Simulation summary

compound, space group, functional, result
TaPd5Zn, P4/mmm, r2SCAN, bare intraband plasma frequency ħω_p 3.91 eV; lowest principal unscreened plasma frequency 3.14 eV; lowest plasmon energy 9.61 eV; solar energy absorption of an opaque layer 45 %; luminous transmittance of a 10 nm thick film 9 %; hyperbolic spectral bandwidth Δ(ħω) 0.00 eV
Ru2ZrIn, P4/mmm, r2SCAN, bare intraband plasma frequency ħω_p 4.68 eV; lowest principal unscreened plasma frequency 4.20 eV; lowest plasmon energy 12.88 eV; solar energy absorption of an opaque layer 49 %; luminous transmittance of a 10 nm thick film 22 %; hyperbolic spectral bandwidth Δ(ħω) 0.00 eV
Cu2Sb3, R-3c, r2SCAN, bare intraband plasma frequency ħω_p 5.91 eV; lowest plasmon energy 15.57 eV; plasmonic quality factor −ε1/ε2 at 633 nm 1.3; solar energy absorption of an opaque layer 20 %; luminous transmittance of a 10 nm thick film 17 %; hyperbolic spectral bandwidth Δ(ħω) 0.00 eV
Ce2NiN2, I4/mmm, r2SCAN, bare intraband plasma frequency ħω_p 1.95 eV; lowest principal unscreened plasma frequency 1.12 eV; lowest plasmon energy 13.49 eV; solar energy absorption of an opaque layer 56 %; luminous transmittance of a 10 nm thick film 29 %; hyperbolic spectral bandwidth Δ(ħω) 0.00 eV
Sr3Ag4Sn4, Immm, r2SCAN, bare intraband plasma frequency ħω_p 3.99 eV; lowest principal unscreened plasma frequency 3.52 eV; lowest plasmon energy 11.03 eV; plasmonic quality factor −ε1/ε2 at 633 nm 0.04; solar energy absorption of an opaque layer 47 %; luminous transmittance of a 10 nm thick film 40 %
PdCu2, I4/mmm, r2SCAN, bare intraband plasma frequency ħω_p 6.72 eV; lowest principal unscreened plasma frequency 6.45 eV; plasmonic quality factor −ε1/ε2 at 633 nm 0.58; solar energy absorption of an opaque layer 32 %; luminous transmittance of a 10 nm thick film 28 %; hyperbolic spectral bandwidth Δ(ħω) 0.00 eV
NiRh2Ir2, Immm, r2SCAN, bare intraband plasma frequency ħω_p 6.54 eV; lowest principal unscreened plasma frequency 5.37 eV; plasmonic quality factor −ε1/ε2 at 633 nm 0.80; solar energy absorption of an opaque layer 20 %; luminous transmittance of a 10 nm thick film 9 %; hyperbolic spectral bandwidth Δ(ħω) 0.00 eV
Sc4PdGa3, P4/mmm, r2SCAN, bare intraband plasma frequency ħω_p 3.34 eV; lowest principal unscreened plasma frequency 2.34 eV; lowest plasmon energy 13.76 eV; plasmonic quality factor −ε1/ε2 at 633 nm 0.05; solar energy absorption of an opaque layer 42 %; luminous transmittance of a 10 nm thick film 22 %
YMgZr2N, P4/mmm, r2SCAN, bare intraband plasma frequency ħω_p 3.81 eV; lowest principal unscreened plasma frequency 3.74 eV; lowest plasmon energy 13.16 eV; solar energy absorption of an opaque layer 49 %; luminous transmittance of a 10 nm thick film 28 %; hyperbolic spectral bandwidth Δ(ħω) 0.00 eV
Y2CuGe, Amm2, r2SCAN, bare intraband plasma frequency ħω_p 2.48 eV; lowest principal unscreened plasma frequency 1.72 eV; lowest plasmon energy 13.95 eV; solar energy absorption of an opaque layer 52 %; luminous transmittance of a 10 nm thick film 32 %; hyperbolic spectral bandwidth Δ(ħω) 0.00 eV
Sc4NiPd, F-43m, r2SCAN, bare intraband plasma frequency ħω_p 1.29 eV; lowest plasmon energy 12.39 eV; solar energy absorption of an opaque layer 43 %; luminous transmittance of a 10 nm thick film 19 %; mean imaginary dielectric constant ε₂ due to interband transitions at wavelengths of 800 to 2500 nm 35
CaNiGa5, P4/mmm, r2SCAN, bare intraband plasma frequency ħω_p 5.81 eV; lowest principal unscreened plasma frequency 4.91 eV; lowest plasmon energy 14.19 eV; plasmonic quality factor −ε1/ε2 at 633 nm 0.34; solar energy absorption of an opaque layer 31 %; luminous transmittance of a 10 nm thick film 14 %
Ta2MnRh, P4/mmm, r2SCAN, bare intraband plasma frequency ħω_p 5.01 eV; lowest principal unscreened plasma frequency 4.04 eV; lowest plasmon energy 16.31 eV; solar energy absorption of an opaque layer 40 %; luminous transmittance of a 10 nm thick film 15 %; hyperbolic spectral bandwidth Δ(ħω) 0.00 eV
Mo2AlB2, P4/mbm, r2SCAN, bare intraband plasma frequency ħω_p 4.44 eV; lowest principal unscreened plasma frequency 3.74 eV; lowest plasmon energy 23.31 eV; solar energy absorption of an opaque layer 50 %; luminous transmittance of a 10 nm thick film 19 %; hyperbolic spectral bandwidth Δ(ħω) 0.00 eV
VNi4Ga, C2/m, r2SCAN, bare intraband plasma frequency ħω_p 3.39 eV; lowest principal unscreened plasma frequency 2.55 eV; lowest plasmon energy 15.38 eV; solar energy absorption of an opaque layer 37 %; luminous transmittance of a 10 nm thick film 11 %; hyperbolic spectral bandwidth Δ(ħω) 0.00 eV
Ni2S3, R-3c, r2SCAN, bare intraband plasma frequency ħω_p 2.05 eV; lowest principal unscreened plasma frequency 1.90 eV; lowest plasmon energy 22.06 eV; solar energy absorption of an opaque layer 41 %; luminous transmittance of a 10 nm thick film 23 %; hyperbolic spectral bandwidth Δ(ħω) 0.00 eV
Pt2InTe3, P-3m1, r2SCAN+rVV10, bare intraband plasma frequency ħω_p 3.04 eV; lowest principal unscreened plasma frequency 2.49 eV; lowest plasmon energy 17.31 eV; plasmonic quality factor −ε1/ε2 at 633 nm 0.03; solar energy absorption of an opaque layer 42 %; luminous transmittance of a 10 nm thick film 20 %
Y3ScMg4, P4/mmm, r2SCAN, bare intraband plasma frequency ħω_p 3.51 eV; lowest plasmon energy 11.64 eV; plasmonic quality factor −ε1/ε2 at 633 nm 0.15; solar energy absorption of an opaque layer 44 %; luminous transmittance of a 10 nm thick film 28 %; hyperbolic spectral bandwidth Δ(ħω) 0.00 eV
YScRhPt, P4mm, r2SCAN, bare intraband plasma frequency ħω_p 5.75 eV; lowest principal unscreened plasma frequency 5.42 eV; lowest plasmon energy 11.56 eV; plasmonic quality factor −ε1/ε2 at 633 nm 0.62; solar energy absorption of an opaque layer 38 %; luminous transmittance of a 10 nm thick film 44 %
Sc3PtAl3Si2, P-62m, r2SCAN, bare intraband plasma frequency ħω_p 3.26 eV; lowest principal unscreened plasma frequency 2.75 eV; lowest plasmon energy 16.17 eV; solar energy absorption of an opaque layer 49 %; luminous transmittance of a 10 nm thick film 19 %; hyperbolic spectral bandwidth Δ(ħω) 0.00 eV
ordered TaW0.5Mo0.5, P4/mmm, r2SCAN, bare intraband plasma frequency ħω_p 7.79 eV; lowest principal unscreened plasma frequency 7.73 eV; lowest plasmon energy 14.99 eV; plasmonic quality factor −ε1/ε2 at 633 nm 0.21; solar energy absorption of an opaque layer 34 %; luminous transmittance of a 10 nm thick film 28 %
LaPt4In4, P6_3/mmc, r2SCAN, bare intraband plasma frequency ħω_p 4.93 eV; lowest principal unscreened plasma frequency 3.25 eV; lowest plasmon energy 12.27 eV; plasmonic quality factor −ε1/ε2 at 633 nm 0.36; solar energy absorption of an opaque layer 38 %; luminous transmittance of a 10 nm thick film 32 %
La5Y3Se8, R-3m, r2SCAN+rVV10, bare intraband plasma frequency ħω_p 5.15 eV; lowest plasmon energy 11.58 eV; plasmonic quality factor −ε1/ε2 at 633 nm 0.88; solar energy absorption of an opaque layer 39 %; luminous transmittance of a 10 nm thick film 71 %; hyperbolic spectral bandwidth Δ(ħω) 0.00 eV
Sr3In9Ge2, Immm, r2SCAN, bare intraband plasma frequency ħω_p 3.88 eV; lowest principal unscreened plasma frequency 3.25 eV; lowest plasmon energy 11.31 eV; plasmonic quality factor −ε1/ε2 at 633 nm 0.31; solar energy absorption of an opaque layer 32 %; luminous transmittance of a 10 nm thick film 18 %